First-principles data

formula	functional	band offset VBM(film) − VBM(substrate) [eV]	band offset CBM(film) − CBM(substrate) [eV]
SnS (100)/RbLuS2 (10-14) interface	r2SCAN+rVV10 with HSE06 band edges	1.06	-0.946